CuGaSSe (Cc, #9), -0.75% equibiaxial strain in (001)
functional: PET-OMat-S (machine-learned potential)
energy relative to the unstrained cell: 0.558 meV/atom
mean in-plane stress, positive in tension: -0.597 GPa

Sc2TaNbO8 (P2), +2.4% uniaxial strain along [100], other dimensions held
functional: DFT (PBEsol)
energy relative to the unstrained cell: 5.283 meV/atom
uniaxial stress, positive in tension: 6.556 GPa

zinc-blende ZnO, +2% equibiaxial strain in (111)
functional: PET-MAD-S 1.6 (machine-learned potential)
energy relative to the unstrained cell: 7.045 meV/atom
mean in-plane stress, positive in tension: 4.863 GPa

Cu2ZnGeTe4 (I-42m), -1.5% uniaxial strain along [001]
functional: DFT (PBEsol)
energy relative to the unstrained cell: 0.783 meV/atom
uniaxial stress, positive in tension: -0.622 GPa

Sc3In3GaN7 (R3m), +2.25% biaxial strain in the (0001) plane, other dimensions held
functional: PET-OMAD-S (machine-learned potential)
energy relative to the unstrained cell: 16.44 meV/atom
mean in-plane stress, positive in tension: 9.614 GPa

potassium tungsten oxide K3W4O12 (Im-3m, #229), uniaxial [001] strain of +2%
functional: PET-MAD-S 1.6 (machine-learned potential)
energy relative to the unstrained cell: 5.542 meV/atom
uniaxial stress, positive in tension: 6.981 GPa

SiO2 (P3121, #152), +2.4% equibiaxial strain in (0001)
functional: rigid-ion Morse (force field)
energy relative to the unstrained cell: 4.022 meV/atom
mean in-plane stress, positive in tension: 2.025 GPa

Co2GeSi (P21), -1% uniaxial strain along [100]
functional: CHGNet 0.3.0+D3(BJ) (machine-learned potential)
energy relative to the unstrained cell: 0.331 meV/atom
uniaxial stress, positive in tension: -0.995 GPa

barium tin titanium oxide Ba2SnTiO6 (P4/mmm, #123), +1.5% equibiaxial strain in (110)
functional: rigid-ion Morse (force field)
energy relative to the unstrained cell: 4.430 meV/atom
mean in-plane stress, positive in tension: 3.441 GPa

BaTiTe2H2 (Pmm2, #25), +1.5% equibiaxial strain in (100)
functional: DFT (PBE)
energy relative to the unstrained cell: 3.516 meV/atom
mean in-plane stress, positive in tension: 1.855 GPa

TaN (I41md), -1.5% biaxial strain in the (110) plane
functional: PET-OMat-S (machine-learned potential)
energy relative to the unstrained cell: 10.96 meV/atom
mean in-plane stress, positive in tension: -10.84 GPa

Ti2Mo2C3Si (P63/mmc), -2.4% biaxial strain in the (0001) plane, other dimensions held
functional: SevenNet-0 (machine-learned potential)
energy relative to the unstrained cell: 20.80 meV/atom
mean in-plane stress, positive in tension: -12.54 GPa

Ge3Si7 (Cm), -2.4% uniaxial strain along [010], other dimensions held
functional: SevenNet-l3i5 (machine-learned potential)
energy relative to the unstrained cell: 5.801 meV/atom
uniaxial stress, positive in tension: -3.651 GPa

W-Mo compound WMo2 (P-3m1, #164), uniaxial [0001] strain of -1.2%
functional: PET-OMAD-S (machine-learned potential)
energy relative to the unstrained cell: 1.722 meV/atom
uniaxial stress, positive in tension: -3.085 GPa

aluminum telluride Al2Te3 (R3, #146), applied [1-100]–[0001] shear of +1.5%
functional: DFT (PBE)
energy relative to the unstrained cell: 0.241 meV/atom
shear stress: 0.161 GPa

CrCTe (Pmn21, #31), -2% equibiaxial strain in (010)
functional: MACE-MPA-0 (machine-learned potential)
remark: doubtful: it relaxed to a cell whose proportions differ from the given one's by over 8%
energy relative to the unstrained cell: 4.543 meV/atom
mean in-plane stress, positive in tension: -2.421 GPa